DFT results

compound	space group	functional	average distance between Bi and its 9 nearest neighbours [angstrom]
Y4CBiSb	Cmcm	r²SCAN	3.345
BiLa2Mg2SbO	Cmcm	r²SCAN	3.200